DFT results

Within r²SCAN, the (010) surface of Al4PAsSb2 [Cm] (6.2 Å film) is found to have a calculated bandgap of 0.45 eV.
Within LDA, Ag₂CoCu [Cm] is found to have a DOS within ~0.4 eV of EF of 0.791 states/eV per atom, an electron spin polarization in an energy window around EF of -62.42 % and a max. atomic spin moment ms of 1.642 μB.
A W-on-Nb substitution in 2H-niobium disulphide (1 out of 8) was studied in r2SCAN+rVV10 (remark: doubtful: it includes the strain energy of another functional's geometry), where its ΔE_sub equals 0.94 eV.
Within r²SCAN, BaGaIr₂Sn [P4/nmm] is found to have an atomic volume of 21.7 Å³ per atom.
Within DSH, a Pt-on-In substitution (site 2 of 2) in gamma-indium(II) selenide [R3m] (1 out of 14) is found to have a total magnetic moment per cell of 1 μB and a max. atomic spin moment ms of 0.495 μB.
Within r2SCAN-L, Ca₂Cu₃Ga₄Zn [P-4m2] is found to have a DOS within ~0.4 eV of EF of 0.403 states/eV per atom.
Within r²SCAN, a neutral Ga-on-As antisite (site 2 of 8) in ordered In₀.₃₇₅Ga₀.₁₂₅Al₀.₅As [Cm] (32-atom supercell, elemental reference states) (remark: doubtful) is found to have an E_f of 2.48 eV.
Within r²SCAN, AgAu₂Zn₄(10-11) [R-3m] (film thickness 11.1 Å) is found to have a surface energy σ of 1.08 J/m².
Within r²SCAN, Ag₃AuZn [Cm] (remark: doubtful: the cell and its end members may not have kept one structure) is found to have an alloy formation enthalpy from the C2/m parent compounds Au₂Ag₃ and Zn₂Ag₃ of -18.80 meV atom⁻¹.
Within HSE06, a neutral vacancy on the Sn sublattice (next to 3 Ge and 1 Sn) in ordered Sn₀.₅Ge₀.₅ [Cm] (36-site supercell) (remark: doubtful: a label or description may not fit the structure that was computed) is found to have a DOS within ~0.4 eV of EF of 0.183 states/eV per atom.
Within r²SCAN, a Bi-on-Cu substitution (4-fold site) in alpha-copper(II) orthovanadate [P-1] (1 out of 6) is found to have a total magnetic moment per cell of 4 μB and a max. atomic spin moment ms of 0.629 μB.
Within HSE06, a neutral vacancy on the Pd sublattice (next to 12 Pd) in MnPd₇ [Fm-3m] (supercell size: 32 atoms, chemical potential limit: Pd-rich) (remark: not the ground state; doubtful: it includes the strain energy of another functional's geometry) is found to have an E_f of 1.43 eV.
Pt₅Zn₄Zr(110) [P4/mmm] (film thickness 8.2 Å) was studied in r²SCAN, where its E_vac − EF equals 4.45 eV.
Within PBEsol, a neutral Mg-on-Hf antisite in Hf₂MgPd₉ [P4/mmm] (24-atom supercell, elemental reference states) is found to have an E_f of 1.96 eV.
Within r²SCAN, Mg2Cd4Se5Te [Cm] is found to have an atomic volume of 29.1 Å³ per atom.
A Li-on-Si substitution (site 1 of 2) in SiO₂ (silicon dioxide) [P2₁2₁2₁] (1 out of 8) was studied in r2SCAN+D3(BJ), where its total magnetic moment per cell equals 3 μB and its max. atomic spin moment ms equals 0.684 μB.
Within N12, SrPuO4 [R-3m] is found to have a max. atomic spin moment ms of 2.618 μB.
Co₄Hf₂Si₄Zr [Immm] was studied in MACE-MPA-0 (machine-learned potential), where its bulk elastic modulus equals 198 GPa.
A neutral vacancy on the H sublattice (site 2 of 2) in GeH₂K₃NO₃ [P-1] (40-atom supercell, elemental reference states) was studied in BEEF-vdW (remark: doubtful: it includes the strain energy of another functional's geometry), where its E_f equals 2.19 eV.
CuO₂Rb(100) [C2/c] (film thickness 12.7 Å) was studied in r²SCAN, where its electron affinity equals 3.70 eV.
Within HSE06, AsFeTe(010) [P2₁/c] (film thickness 6.0 Å) is found to have a valence band maximum below the vacuum level of 5.69 eV.
Within PBEsol, Sr substituting for In in InTe [Fm-3m] (1 in 16) is found to have a DOS within ~0.4 eV of EF of 0.441 states/eV per atom.
LaYBiTe [R3m] was studied in HSE06, where its DOS within ~0.4 eV of EF equals 0.382 states/eV per atom.
The (010) surface of Pt6Ni5Si [Cmmm] (5.8 Å film) was studied in PBEsol, where its surface energy σ equals 2.44 J/m².
The (11-20) surface plane of CdS (cadmium(II) sulfide) [R3m] (film thickness 4.1 Å) was studied in HSE06, where its valence band maximum below the vacuum level equals 6.65 eV. Experiment gives CdS (P63mc) an ionisation energy of 7.21 eV.
Within r2SCAN+D3(BJ), an Al-on-Ga substitution in CaGaRh₂Si [I4mm] (1 out of 5) is found to have a DOS within ~0.4 eV of EF of 0.378 states/eV per atom.
Within r²SCAN, a neutral Rh-on-La antisite in LaRh₄Si₄Y [P4/mmm] (40-site supercell) is found to have an average outward movement of the atoms coordinating the defect site of -0.024 Å and a max. displacement of host atoms of 0.094 Å.
A 2D slab of InSb₂Te₄ [R-3m] (2L) was studied in LDA, where its E_vac − EF equals 4.78 eV.
Within BLYP, Co₃Si(100) [I4/mmm] (film thickness 3.5 Å) is found to have an E_vac − EF of 4.04 eV.
Ba₃Mg₂(110) [P4/mmm] (film thickness 9.1 Å) was studied in r2SCAN+SOC, where its surface energy σ equals 0.41 J/m².
ordered MnPt₅As₀.₅P₀.₅ [I4/mmm] was studied in BEEF-vdW (remark: doubtful: it includes the strain energy of another functional's geometry), where its alloy formation enthalpy from the P4/mmm parent compounds MnPt₅P and MnPt₅As equals 6.467 meV atom⁻¹.
A neutral In-on-Mg antisite in In₈Mg₄Sr [C2/m] (26-site supercell) was studied in r²SCAN, where its average outward movement of the atoms coordinating the defect site equals 0.044 Å and its max. displacement of host atoms equals 0.085 Å.